First-principles data

CsCl-type lithium auride, +3% shear strain between [001] and [110] by PBE+D3(BJ) -> D(E) averaged from about 0.2 eV below to about 0.2 eV above E$_F$ 0.266 states/eV per atom, strain energy 2.220 meV/atom, shear stress τ 1.623 GPa
L12 NiPt$_3$ (space group Pm$\bar{3}$m, cubic) by r2SCAN meta-GGA (remark: doubtful: it includes the strain energy of another functional's geometry) -> formation energy -0.09 eV per atom
Sr$_3$MgHF$_7$ (space group Amm2, orthorhombic) by revPBE+D3(BJ) -> effective mass of electrons 1.40 m_0
GeBi2Se2Te2 (space group Imm2) by GGA-PBEsol -> calculated density 7.130 g/cm^3, average distance from each atom to its closest neighbor 2.778 Å, a 5.920 Å, cell length b 5.986 Å, c lattice constant 11.88 Å, first-shell ⟨d⟩ at the Bi site 2.965 Å